Simulation summary

HSE06 predicts that Na3Au2I (P4/mmm) has a theoretical band-gap energy of 0.00 eV.